Calculated properties

Task: estimate the r2SCAN result for Hf2In [I4/mmm].
Answer: states at Fermi level with spin-orbit coupling 0.91 per eV per atom

Q: What does r2SCAN give for NaNb10O18 [P21/c]?
A: The mean Bader basin volume (Na) is 9.8 Å³, the mean Bader basin volume (Nb) is 10.9 Å³ and the mean Bader basin volume (O) is 13.1 Å³.

Task: estimate the r2SCAN+rVV10 result for Na3EuBr6 [R3].
Answer: mean Bader basin volume (Na) 9.6 Å³, mean Bader basin volume (Eu) 18.2 Å³ and mean Bader basin volume (Br) 42.5 Å³

Task: estimate the r2SCAN+rVV10 result for CsAgNpSe3 [Cmcm].
Answer: electrons per atom (filled shells, Cs 5p) 6.0, band centre from the valence band top (filled shells, Cs 5p) -8.09 eV, electrons per atom (filled shells, Ag 4d) 9.7, band centre from the valence band top (filled shells, Ag 4d) -3.80 eV, electrons per atom (filled shells, Np 6d) 2.3 and electrons per atom (filled shells, Np 5f) 4.0

Task: estimate the r2SCAN result for MgMnPt2 [Cmmm].
Answer: electrons per atom (filled shells, Mn 3d) 5.5, band centre from the Fermi level (filled shells, Mn 3d) -2.98 eV, electrons per atom (filled shells, Pt 5d) 9.3 and band centre from the Fermi level (filled shells, Pt 5d) -3.38 eV

Q: What does r2SCAN give for Pd5Pt4Au [P4/mmm]?
A: The mean Bader basin volume (Pd) is 14.1 Å³, the mean Bader basin volume (Pt) is 16.3 Å³ and the mean Bader basin volume (Au) is 17.0 Å³.

Task: estimate the r2SCAN result for Ta10Ga6B [P-31m].
Answer: unscreened plasma energy of free electrons 2.89 eV, least unscreened plasma energy over polarisations 2.10 eV, lowest plasmon 20.18 eV, sunlight absorbed by an opaque piece 46 %, daylight through a 10 nm film 20 % and width of hyperbolic range 0.00 eV

Q: What does r2SCAN with spin–orbit coupling give for TlTaCl6 [C2/c]?
A: The valence spin splitting is 0.00 meV, the valence spin splitting coefficient α is 0.00 eV Å, the conduction spin splitting is 0.00 meV and the conduction spin splitting coefficient α is 0.00 eV Å.

Task: estimate the r2SCAN+rVV10 shifted to the HSE06 gap result for Cs2RbK2CuSb2 [R-3m].
Answer: refractive index at long wavelengths 2.53, electronic permittivity 6.39, refractive index at 589 nm 3.31, birefringence at long wavelengths 0.280, birefringence at 589 nm 0.743 and onset of direct absorption at 1 per μm 2.11 eV

Task: estimate the r2SCAN+rVV10 result for C4H14MnN8O6 [P-1].
Answer: effective density of valence states at 300 K 5.6e+20 per cm³, distance to the next valence band of its spin 0.47 eV and distance to the valence top of the other spin 1.59 eV

Task: estimate the r2SCAN result for CaSi3 [I4/mmm].
Answer: formation energy -0.2 eV/atom

Q: What does r2SCAN give for MnIn5 [I4/mcm]?
A: The largest spin moment within a sphere is 3.82 μB.

Q: What does r2SCAN give for IrB [P4/nmm]?
A: The absorption of a small sphere in water (400 to 700 nm) is 14 μm²/μm³ and the absorption of a small sphere in water (700 to 1350 nm) is 2.9 μm²/μm³.

Q: What does r2SCAN give for AgAu4 [Immm]?
A: The mean interband ε2 from 800 to 2500 nm is 11.

Q: What does r2SCAN+rVV10 give for HgCdBr4 [P-4m2]?
A: The hole mass (in the ab plane) is 1.5 m_e and the hole mass (along c) is 2.4 m_e.

Q: What does r2SCAN give for Zr2Pd9Ge [P4/mmm]?
A: The interband ε2 (0.5 eV) is 8.4, the interband ε2 (0.75 eV) is 33, the interband ε2 (1 eV) is 41, the interband ε2 (1.25 eV) is 33, the interband ε2 (1.5 eV) is 37 and the interband ε2 (2 eV) is 33.

Task: estimate the r2SCAN result for SrPt2As2 [P21/c] (remark: metallic, and in good metals electrons carry most of the heat).
Answer: bulk over shear modulus 3.25, longitudinal sound speed 3.76 km/s, transverse sound speed 1.76 km/s, mean sound speed 1.98 km/s, Debye temperature 217 K and minimum lattice thermal conductivity 0.55 W/(m K)

Q: What does r2SCAN with spin–orbit coupling give for C8H7BrO3 [C2/c]?
A: The valence spin splitting is 0.00 meV, the valence spin splitting coefficient α is 0.00 eV Å, the conduction spin splitting is 0.00 meV and the conduction spin splitting coefficient α is 0.00 eV Å.

Task: estimate the r2SCAN result for NiIrPt [P4/nmm].
Answer: colour CIELAB (L*) 89, colour CIELAB (a*) 0.00, colour CIELAB (b*) 2 and colour CIELAB (C*) 2

Q: What does r2SCAN give for NiCu3 [P4/mmm]?
A: The electrons per atom (filled shells, Ni 3d) is 9.0, the band centre from the Fermi level (filled shells, Ni 3d) is -1.47 eV, the electrons per atom (filled shells, Cu 3d) is 9.8 and the band centre from the Fermi level (filled shells, Cu 3d) is -2.99 eV.

Q: What does r2SCAN+rVV10 give for K2CdUTe4 [P2/m]?
A: The formation energy is -1.0 eV/atom.

Task: estimate the r2SCAN result for Sc6AsSe3 [P21/m].
Answer: nearest neighbours (Sc–Se) 2.60 Å and nearest neighbours (Sc–As) 2.73 Å

Task: estimate the r2SCAN result for Zr3Ag2In4 [C2/m].
Answer: field gradient Vzz (Ag) 1.89 ×10²¹ V/m² and field gradient's asymmetry (Ag) 0.34

Q: What does r2SCAN+U shifted to the HSE06 gap give for K3Mn(CO3)(PO4) [P21/m]?
A: The refractive index at long wavelengths is 1.59, the electronic permittivity is 2.51, the refractive index at 589 nm is 1.60, the birefringence at long wavelengths is 0.068, the birefringence at 589 nm is 0.071 and the Abbe number is 65.